Simulation summary

compound	system	functional	remark	result
hydroxylated α-cristobalite SiO$_{2}$(101) with 4.9 single silanols per nm²	etch step (*CH2)(*O)2SiF + HF(g) + NH3(g) → (*O)2SiF2 + *CH3 + NH3(g) (HF breaking the Si-C back bond, with NH3 as the proton's relay; CH2 in place of one of the site's O neighbours), 1.63 nm² supercell	transition-state theory on HSE06-D3(BJ)//r2SCAN+rVV10	r2SCAN+rVV10 missed its lab check on barriers	log10(k/s⁻¹) from the adsorbed state at 25 °C -27.0; log10(k/s⁻¹) from the adsorbed state at 250 °C -10.2; log10(k/s⁻¹) from the adsorbed state at 600 °C -1.2
Ge(100)-(2×1) slab, one SH plus one H per dimer, every SH on the same row side	etch step (*Ge)2(*GeH)Ge(SH) + HF(g) + HF(g) → (*Ge)2GeF(SH) + *GeH2 + HF(g) (HF breaking the Ge-Ge dimer bond, with a second HF as the proton's relay), site Ge with starting Ge–S and Ge–Ge distances of 2.26 and 2.45, 2.46, 2.50 Å, cell 1.28 nm²	transition-state theory on rev-vdW-DF2//r2SCAN+rVV10	r2SCAN+rVV10 missed its lab check on barriers; the relay never takes the proton	log10(k/s⁻¹) from the adsorbed state at 25 °C -10.5; log10(k/s⁻¹) from the adsorbed state at 250 °C -0.3; log10(k/s⁻¹) from the adsorbed state at 600 °C 5.2
N-adatom-decorated InN(0001)-(2×2) covered with H apart from the reacting site	reaction CH3* + H* → CH4(g) (recombinative desorption) at an adatom and the nearest rest atom (N-CH3 and In-H), 1.30 nm² supercell	transition-state theory on rev-vdW-DF2//r2SCAN+rVV10	r2SCAN+rVV10 missed its lab check on barriers; a lower path may exist	log10 k (k in s⁻¹) at 400 °C -13.7; log10 k (k in s⁻¹) at 550 °C -8.7; log10 k (k in s⁻¹) at 700 °C -5.2
diamond(111) surface, elsewhere covered by H	reaction BH2* → BH* + H* (decomposition of an adsorbed fragment; the group's H moves to a surface C atom that is two bonds from its site) at two neighbouring top atoms (C-BH2 and bare C), cell area 0.88 nm²	transition-state theory on HSE06-D3(BJ)//r2SCAN+rVV10 with a CCSD(T) cluster correction	r2SCAN+rVV10 missed its lab check on barriers	log₁₀ k at 700 °C (barrier crossing, k in s⁻¹) 7.2; log₁₀ k at 900 °C (barrier crossing, k in s⁻¹) 8.1; log₁₀ k at 1100 °C (barrier crossing, k in s⁻¹) 8.8
otherwise H-covered AlN(0001)	reaction AlCH3(g) + NH2* → NH(AlH(CH3))* (insertion in a surface bond) at a surface Al atom, H on three top atoms in four, a neighbouring Al bears H, 1.00 nm² cell	transition-state theory on r2SCAN+rVV10	not checked against measurements; a lower path may exist; the path was followed in a higher electronic state; the surface has already gained unpaired spins; the surface rearranged as it relaxed	log10(k/s⁻¹) from the adsorbed state at 1100 °C 10.4; log10(k/s⁻¹) from the adsorbed state at 1350 °C 10.8; log10(k/s⁻¹) from the adsorbed state at 1600 °C 11.1
TiN(111), with a full layer of NH in the places of the next N	reaction N-TiI3* + NH3 → N-TiI2(NH2)* + HI (co-reactant's ligand exchange; following N-H* + TiI4 → N-TiI3* + HI; the grafted Ti is bonded to one N and two NH of the surface), 0.93 nm² supercell	transition-state theory on RPBE//r2SCAN+rVV10	r2SCAN+rVV10 missed its lab check on barriers; a higher saddle may lie on the way; the reference surface isn't in its lowest form	log10(k/s⁻¹) from the adsorbed state at 300 °C -1.6; log10(k/s⁻¹) from the adsorbed state at 400 °C 0.5
β-Si$_{3}$N$_{4}$(0001) functionalized with 6.0 NH$_{2}$ and 6.0 NH per square nanometer	reaction N-SiH2(NEt2)* + NH3 + NH3 → N-SiH2(NH2)* + HNEt2 + NH3 (co-reactant's ligand exchange; following N-H* + SiH2(NEt2)2 → N-SiH2(NEt2)* + HNEt2; the grafted Si is bonded to one NH of the surface), cell area 1.50 nm²	transition-state theory on rev-vdW-DF2//r2SCAN+rVV10	r2SCAN+rVV10 missed its lab check on barriers	log10(k/s⁻¹) from the adsorbed state at 100 °C -5.6; log10(k/s⁻¹) from the adsorbed state at 200 °C -2.7; log10(k/s⁻¹) from the adsorbed state at 300 °C -0.9; log10(k/s⁻¹) from the adsorbed state at 400 °C 0.4
bare bixbyite Y2O3(111)	etch step *OH + *OH → *O + H2O(g) (H2O forming from OH and a neighbouring OH; once the site has reacted with 2 HCl), 1.94 nm² cell	transition-state theory on HSE06-D3(BJ)//r2SCAN+rVV10	not checked against measurements; the initial surface may have a lower form; the products lie above the transition state; the saddle may be that of another motion	log₁₀ k at 25 °C (barrier crossing, k in s⁻¹) -24.2; log₁₀ k at 250 °C (barrier crossing, k in s⁻¹) -8.0; log₁₀ k at 600 °C (barrier crossing, k in s⁻¹) 0.6
Ge(001)-(2×1):H surface, apart from the reacting sites	reaction F* + H* → HF(g) (recombinative desorption) at the two atoms of one dimer (Ge-F and Sn-H), 2.56 nm² supercell	transition-state theory on rev-vdW-DF2//r2SCAN+rVV10	r2SCAN+rVV10 missed its lab check on barriers	log10 k (k in s⁻¹) at 300 °C 0.9; log10 k (k in s⁻¹) at 400 °C 2.7; log10 k (k in s⁻¹) at 500 °C 4.1
H-covered Ge(001)-2×1 whose surface layer is Si	reaction H* + H* → H2(g) (recombinative desorption) at neighbouring atoms of two dimers in one row (Si-H and Si-H), 2.56 nm² supercell	transition-state theory on HSE06-D3(BJ)//r2SCAN+rVV10	r2SCAN+rVV10 missed its lab check on barriers	log10 k (k in s⁻¹) at 300 °C -6.2; log10 k (k in s⁻¹) at 400 °C -3.2; log10 k (k in s⁻¹) at 500 °C -1.0
otherwise H-covered Si(001)-2×1 with rebonded SB steps	reaction GeH3Cl(g) → GeH3* + Cl* (dissociative adsorption) at two neighbouring rebonded atoms at a step's foot (bare Si and bare Si), 4.73 nm² cell	transition-state theory on HSE06-D3(BJ)//r2SCAN+rVV10	r2SCAN+rVV10 missed its lab check on barriers; a lower path may exist	log10(k/s⁻¹) from the adsorbed state at 1000 °C 12.0
LaF3(0001)	ligand transfer F* + BBr3 → Br* + BFBr2, which hands Br to a top La atom (originally bonded to 9 F), 1.33 nm² cell	transition-state theory on r2SCAN+rVV10	this method missed its lab check on barriers; a lower path may exist	log10(k/s⁻¹) from the adsorbed state at 150 °C 5.1; log10(k/s⁻¹) from the adsorbed state at 250 °C 6.6; log10(k/s⁻¹) from the adsorbed state at 350 °C 7.6
hydroxylated bixbyite In$_{2}$O$_{3}$(111) surface with a bridging OH density of 3.4 nm⁻²	reaction O-H* + In(EtCp) → O-In* + EtCpH (first ligand exchange), 1.78 nm² supercell	transition-state theory on HSE06-D3(BJ)//r2SCAN+rVV10	r2SCAN+rVV10 missed its lab check on barriers; a higher saddle may lie on the way; its electronic state is in doubt; the products lie above the transition state	log10(k/s⁻¹) from the adsorbed state at 100 °C -0.2; log10(k/s⁻¹) from the adsorbed state at 200 °C 2.6; log10(k/s⁻¹) from the adsorbed state at 300 °C 4.4; log10(k/s⁻¹) from the adsorbed state at 400 °C 5.7
Ta(110) with a terrace Cl coverage of 4.9 nm⁻²	etch step *TaO + *Cl → TaOCl(g) (the Ta is an adatom, and takes Cl from the terrace), 1.23 nm² supercell	transition-state theory on r2SCAN+rVV10	not checked against measurements; a higher saddle may lie on the way; other bonds change too; the products lie above the transition state	log10 k for crossing the barrier at 25 °C (k in s⁻¹) 6.0; log10 k for crossing the barrier at 250 °C (k in s⁻¹) 8.7; log10 k for crossing the barrier at 600 °C (k in s⁻¹) 10.2
otherwise clean AlSb(110)	reaction CH3* + H* → CH4(g) (recombinative desorption) at two bonded surface atoms (Al-CH3 and Sb-H), 1.61 nm² cell	transition-state theory on rev-vdW-DF2//r2SCAN+rVV10	r2SCAN+rVV10 missed its lab check on barriers	log10 k (k in s⁻¹) at 400 °C 4.4; log10 k (k in s⁻¹) at 550 °C 5.9; log10 k (k in s⁻¹) at 700 °C 7.0
hydroxylated (110) face of rutile SnO$_{2}$ with 4.7 terminal OH and 4.7 bridging OH per nm²	reaction OH* + phenol → OPh* + H2O (surface group's replacement), 1.29 nm² supercell	transition-state theory on rev-vdW-DF2//r2SCAN+rVV10	not checked against measurements; sensitive to the slab's thickness	log10(k/s⁻¹) from the adsorbed state at 100 °C -1.4; log10(k/s⁻¹) from the adsorbed state at 200 °C 1.6; log10(k/s⁻¹) from the adsorbed state at 300 °C 3.6; log10(k/s⁻¹) from the adsorbed state at 400 °C 5.0
6-fold site of α-AlF$_{3}$(01$\bar{1}$2)	ligand transfer F* + Al(C2H5)3 → C2H5* + AlF(C2H5)2, which hands C2H5 to a top Al atom (originally bonded to 6 F), 1.92 nm² supercell	transition-state theory on HSE06-D3(BJ)//r2SCAN+rVV10	r2SCAN+rVV10 missed its lab check on barriers; a higher saddle may lie on the way; a lower path may exist; the products lie above the transition state	log10(k/s⁻¹) from the adsorbed state at 150 °C -2.6; log10(k/s⁻¹) from the adsorbed state at 250 °C 0.3; log10(k/s⁻¹) from the adsorbed state at 350 °C 2.4
hydroxylated α-Al$_{2}$O$_{3}$(0001) slab carrying 15.3 bridging OH groups per square nanometre	reaction O-H* + O-Ta(OH)4* → (O)2Ta(OH)3* + H2O (condensation; following O-H* + TaCl5 → O-TaCl4* + HCl and then O-TaCl4* + H2O → O-TaCl3(OH)* + HCl and then O-TaCl3(OH)* + H2O → O-TaCl2(OH)2* + HCl and then O-TaCl2(OH)2* + H2O → O-TaCl(OH)3* + HCl and then O-TaCl(OH)3* + H2O → O-Ta(OH)4* + HCl; the grafted Ta is bonded to one O and two OH of the surface), cell area 1.37 nm²	transition-state theory on RPBE//r2SCAN+rVV10	not checked against measurements	log₁₀ k at 100 °C (barrier crossing, k in s⁻¹) 6.6; log₁₀ k at 200 °C (barrier crossing, k in s⁻¹) 7.9; log₁₀ k at 300 °C (barrier crossing, k in s⁻¹) 8.8; log₁₀ k at 400 °C (barrier crossing, k in s⁻¹) 9.4
pristine (110) facet of GaP	reaction PH2C(CH3)3(g) → PHC(CH3)3* + H* (dissociative adsorption; PHC(CH3)3 goes to the Ga atom and H to the P atom) at two bonded surface atoms (bare Ga and bare P), cell area 1.25 nm²	transition-state theory on rev-vdW-DF2//r2SCAN+rVV10	r2SCAN+rVV10 missed its lab check on barriers	log10(k/s⁻¹) from the adsorbed state at 400 °C 4.3; log10(k/s⁻¹) from the adsorbed state at 550 °C 5.9; log10(k/s⁻¹) from the adsorbed state at 700 °C 7.0
β2(2×4) GaAs (001) slab with an otherwise bare surface	reaction C(CH3)3* → H* + CH2C(CH3)2(g) (β-hydride elimination; the group's β H atom goes to the Ga atom that bore the alkyl) at a threefold atom at the trench's edge and the dimer atom that it bears (Ga-C(CH3)3 and bare As), 2.55 nm² supercell	transition-state theory on rev-vdW-DF2//r2SCAN+rVV10	not checked against measurements	log10 k (k in s⁻¹) at 400 °C 6.4; log10 k (k in s⁻¹) at 550 °C 7.9; log10 k (k in s⁻¹) at 700 °C 8.9
bare A face of InP(111) reconstructed with 2×2 periodicity	reaction PH2C(CH3)3(g) → PHC(CH3)3* + H* (dissociative adsorption; PHC(CH3)3 goes to the In atom and H to the P atom) at two bonded surface atoms (bare In and bare P), 1.80 nm² supercell	transition-state theory on rev-vdW-DF2//r2SCAN+rVV10	r2SCAN+rVV10 missed its lab check on barriers	log10(k/s⁻¹) from the adsorbed state at 400 °C 5.4; log10(k/s⁻¹) from the adsorbed state at 550 °C 6.7; log10(k/s⁻¹) from the adsorbed state at 700 °C 7.7
amorphous Si2N2O with 1.7 NH2, 3.4 OH and 3.4 NH per nm²	etch step (*NH)2(*O)Si(OH) + HCl(g) → (*NH)2SiCl(OH) + *OH (HCl breaking the Si-O back bond), at the Si that starts bonded to O at 1.62, O at 1.66, N at 1.70 and N at 1.73 Å, whose 1.66 Å bond breaks, 1.18 nm² cell	transition-state theory on HSE06-D3(BJ)//r2SCAN+rVV10	r2SCAN+rVV10 missed its lab check on barriers; a higher saddle may lie on the way; a proton is already shared or passed in the adsorbed state; its edge-sharing tetrahedra may be unusually reactive; one patch of a glass that a learned potential made; one site of one small amorphous model; the saddle covers only a later part of the step; the surface is metastable, as it has a lower form	log10(k/s⁻¹) for barrier crossing from the adsorbed state at 25 °C -18.5; log10(k/s⁻¹) for barrier crossing from the adsorbed state at 250 °C -4.9; log10(k/s⁻¹) for barrier crossing from the adsorbed state at 600 °C 2.3
W(110) clean surface	reaction WCl5 → WCl4* + Cl* (dissociative adsorption), 1.13 nm² supercell	transition-state theory on r2SCAN+rVV10	this method missed its lab check on barriers; a barrierless path may exist; a lower path may exist	log10(k/s⁻¹) from the adsorbed state at 100 °C 8.3; log10(k/s⁻¹) from the adsorbed state at 200 °C 9.2; log10(k/s⁻¹) from the adsorbed state at 300 °C 9.8; log10(k/s⁻¹) from the adsorbed state at 400 °C 10.2
Pt(111) clean surface	reaction W(CO)5* → W(CO)4* + CO* (further dissociation; following W(CO)6 → W(CO)5* + CO*; the grafted W is bonded to four Pt of the surface), 1.07 nm² supercell	transition-state theory on RPBE//r2SCAN+rVV10	not checked against measurements; its electronic state is in doubt	log10 k (k in s⁻¹) at 100 °C 11.2; log10 k (k in s⁻¹) at 200 °C 11.5; log10 k (k in s⁻¹) at 300 °C 11.7; log10 k (k in s⁻¹) at 400 °C 11.9
hydroxylated ZrO$_{2}$($\bar{1}$11) (monoclinic) bearing 2.3 terminal OH/nm², 2.3 bridging OH/nm² and 2.3 H$_{2}$O/nm²	etch step HF(g) → F (on 1 Zr) + H (on 1 O) (HF splitting its H-F bond, starting over Zr and O), cell area 1.33 nm²	transition-state theory on HSE06-D3(BJ)//r2SCAN+rVV10	not checked against measurements	log10(k/s⁻¹) for barrier crossing from the adsorbed state at 25 °C 11.7; log10(k/s⁻¹) for barrier crossing from the adsorbed state at 250 °C 12.1; log10(k/s⁻¹) for barrier crossing from the adsorbed state at 600 °C 12.3
H-saturated 3C-SiC(001) (2×1) surface	reaction Al(CH3)3(g) + H* → Al(CH3)2* + CH4(g) (exchange with a surface group; the two bonds swap partners) at a surface Si atom, 1.52 nm² supercell	transition-state theory on HSE06-D3(BJ)//r2SCAN+rVV10	not checked against measurements	log10(k/s⁻¹) from the adsorbed state at 1100 °C 8.1; log10(k/s⁻¹) from the adsorbed state at 1350 °C 8.9; log10(k/s⁻¹) from the adsorbed state at 1600 °C 9.4
clean InAs(110)	reaction MeOH → OMe* + H* (dissociative adsorption), 1.57 nm² supercell	transition-state theory on ωB97M-V//r2SCAN+rVV10	r2SCAN+rVV10 missed its lab check on barriers	log10(k/s⁻¹) from the adsorbed state at 400 °C 0.6